{"compound": "bare Cu(111)", "system": "ordered monolayer of the carboxylic acid C3H6O2 (R-COOH → RCOO* + ½ H2, R = ethyl), 5.21 molecules per nm², 2 per cell", "method": "optB88-vdW on rev-vdW-DF2 geometries", "remark": "not checked against measurements; noisy by about 0.05 eV", "work function of the uncoated surface [eV]": 5.08}
{"compound": "clean TiN(100) surface", "system": "ordered monolayer of the amine C12H27N (R-NH2 → RNH2*, R = dodecyl), molecular coverage 4.48 nm⁻², 2 per periodic cell", "method": "optB88-vdW on rev-vdW-DF2 geometries", "remark": "not checked against measurements; noisy by about 0.05 eV", "work function of the uncoated surface [eV]": 3.19}
{"compound": "bare Ru(0001)", "system": "ordered monolayer of the phosphonic acid C11H26NO3P (R-PO(OH)2 → RPO3H* + ½ H2, R = 11-aminoundecyl), 3.97 molecules per nm², 1 per cell", "method": "optB88-vdW on rev-vdW-DF2 geometries", "remark": "not checked against measurements; noisy by about 0.05 eV", "work function of the uncoated surface [eV]": 5.32}
{"compound": "pristine (110) facet of Ta", "system": "ordered monolayer of the phosphonic acid C4H11O3P (R-PO(OH)2 → RPO3H* + ½ H2, R = butyl), molecular coverage 4.35 nm⁻², 1 per periodic cell", "method": "optB88-vdW on rev-vdW-DF2 geometries", "remark": "not checked against measurements; noisy by about 0.05 eV", "work function of the uncoated surface [eV]": 4.99}
{"compound": "pristine (110) facet of Mo", "system": "ordered monolayer of the phosphonic acid C4H11O3P (R-PO(OH)2 → RPO3H* + ½ H2, R = butyl), molecular coverage 4.77 nm⁻², 1 per periodic cell", "method": "optB88-vdW on rev-vdW-DF2 geometries", "remark": "not checked against measurements; noisy by about 0.05 eV", "work function of the uncoated surface [eV]": 4.84}
{"compound": "bare W(110)", "system": "ordered monolayer of the carboxylic acid C11H5F17O2 (R-COOH → RCOO* + ½ H2, R = 1H,1H,2H,2H-perfluorodecyl), 3.54 molecules per nm², 1 per cell", "method": "rev-vdW-DF2", "remark": "not checked against measurements", "work function of the uncoated surface [eV]": 5.07}
{"compound": "pristine (111) facet of Ag", "system": "ordered monolayer of the thiol C12H10S (R-SH → RS* + ½ H2, R = biphenyl-4-yl), molecular coverage 3.97 nm⁻², 2 per periodic cell", "method": "optB88-vdW on rev-vdW-DF2 geometries", "remark": "not checked against measurements; noisy by about 0.05 eV", "work function of the uncoated surface [eV]": 4.81}
{"compound": "pristine (0001) facet of Co", "system": "ordered monolayer of the phosphonic acid C4H11O3P (R-PO(OH)2 → RPO3H* + ½ H2, R = butyl), molecular coverage 3.17 nm⁻², 1 per periodic cell", "method": "optB88-vdW on rev-vdW-DF2 geometries", "remark": "not checked against measurements; noisy by about 0.05 eV", "work function of the uncoated surface [eV]": 5.23}
{"compound": "bare Au(111)", "system": "ordered monolayer of the thiol C11H25NS (R-SH → RS* + ½ H2, R = 11-aminoundecyl), 4.58 molecules per nm², 1 per cell", "method": "rev-vdW-DF2", "remark": "not checked against measurements; without the herringbone reconstruction", "work function of the uncoated surface [eV]": 5.44}
{"compound": "pristine (111) facet of Ir", "system": "ordered monolayer of the thiol C12H26S (R-SH → RS* + ½ H2, R = dodecyl), molecular coverage 4.49 nm⁻², 2 per periodic cell", "method": "r2SCAN+rVV10 on rev-vdW-DF2 geometries", "remark": "not checked against measurements", "work function of the uncoated surface [eV]": 5.64}
{"compound": "bare Pt(111)", "system": "ordered monolayer of the thiol C6H6S (R-SH → RS* + ½ H2, R = phenyl), 3.75 molecules per nm², 1 per cell", "method": "optB88-vdW on rev-vdW-DF2 geometries", "remark": "not checked against measurements; noisy by about 0.05 eV", "work function of the uncoated surface [eV]": 6.00}